HSE06 ΔSCF predicts that a Hf atom (bonded to 6 O at 1.99 to 2.22 Å; 2.4 Å from the defect's centre; 1.7 Å into the amorphous HfO2 from the interface) at an O vacancy (charge +2; 0.1 Å into the amorphous Al2O3 from the interface) in a stack of amorphous HfO2 on an amorphous Al2O3 substrate (remark: atoms' shifts narrowly missed their lab check; one small model of the interface; includes a wider rearrangement of the stack; atoms move off their sites; a lower structure may be missing; the frozen core made Hf's shifts 21% too large in test molecules) has a Hf 4f core-level shift relative to the same atom in the defect-free structure of 0.37 eV.

HSE06 ΔSCF gives a Hf atom (bonded to 5 O at 1.95 to 2.12 Å; 4.5 Å from the defect's centre; 1.3 Å into the amorphous HfO2 from the interface) at an O vacancy with added H (charge +3; 0.9 Å into the amorphous HfO2 from the interface) in a stack of amorphous HfO2 on an amorphous SiO2 substrate (remark: atoms' shifts narrowly missed their lab check; one small model of the interface; includes a wider rearrangement of the stack; atoms move off their sites; the passivant doesn't stay bonded at the defect; the frozen core made Hf's shifts 21% too large in test molecules) a Hf 4f core-level shift relative to the same atom in the defect-free structure of 1.21 eV.